First-principles data

r²SCAN predicts that Pd5Ge2 (space group C2/c) has an ε′(633 nm) of -3.2 and an ε2 at 633 nm of 19.
r2SCAN shifted to the HSE06 gap predicts that Gd4Hf3O12 (space group P-1) has a threshold energy for direct absorption of 1 per micrometer of 5.92 eV, a calculated blueshift of the absorption onset from the bandgap of 0.11 eV, a threshold energy for direct absorption of 10 per micrometer of 6.36 eV, a direct contribution to the absorption coefficient at 589 nm of 0.00 per μm and a photovoltaic efficiency limit of a 0.5 μm film from direct optical transitions of 0.0 %.
r2SCAN+rVV10 shifted to the HSE06 gap gives Hg2AsCl2 (space group C2/m) a static index of refraction (electronic only) of 2.52, an ε∞ of 6.34, an index of refraction n for 589 nm light of 2.75, a birefringence Δn at long wavelengths of 0.183, a birefringence value (Δn) at λ = 589 nm of 0.259 and a threshold energy for direct absorption of 1 per micrometer of 2.68 eV.
r2SCAN+U predicts that BiFe2InO6 (space group R3) has a bulk modulus of 157 GPa.
r²SCAN predicts that Ag2Cr2VS6 (space group C2/m) has an effective electron mass at 27° to the [10−1] direction of 3.3 m_e, an effective electron mass at 18° to the [101] direction of 3.6 m_e and a b-axis electron effective mass of 5.9 m_e.
r²SCAN predicts that LiEuTiO4 (space group Pbcm) has a mean Bader charge on lithium atoms of 0.90 e, a mean Bader charge on europium atoms of 2.06 e, a mean Bader charge on titanium atoms of 2.31 e and a mean Bader charge on oxygen atoms of -1.32 e.
r²SCAN gives ScTi5N4 (space group C2/m) a hyperbolic spectral bandwidth Δ(ħω) of 0.00 eV and a mean imaginary part of the interband dielectric function from 800 to 2500 nm of 31.
r²SCAN predicts that Y8RuAu2 (space group C2/m) has a worst-axis ρ0λ of 45.0 ×10⁻¹⁶ Ω m² and a spin polarization P of the electric current of 14 %.
r2SCAN+U gives Co2O(PO4) (space group C2/c) a mean Bader charge on cobalt atoms of 1.63 e, a mean Bader charge on phosphorus atoms of 3.90 e and a mean Bader charge on oxygen atoms of -1.43 e.
HSE06 gives Cu3AsO4 (space group I-42m) a calculated min. direct gap of 0.56 eV, a calculated band gap with SOC of 0.40 eV and a calculated lowest direct energy gap with spin–orbit effects of 0.49 eV.
r²SCAN gives the Mössbauer signal from 193Ir nuclei in Ca2Ir3ZnSi4 (space group P-4m2) a ⟨δ⟩ relative to Ir metal of 1.14 mm/s.
r2SCAN+rVV10 predicts that Rb2GeOTeSe (space group C2/m) has a size of the O NMR quadrupolar coupling CQ of 6.01 MHz, a position of the highest-frequency peak in the oxygen NQR spectrum of 1.64 MHz, an electric field gradient Vzz at Te of 65.0 ×10²¹ V/m², an EFG asymmetry parameter η at the Te site of 0.00, an electric field gradient Vzz at Se of 35.8 ×10²¹ V/m² and an EFG asymmetry parameter η at the Se site of 0.17.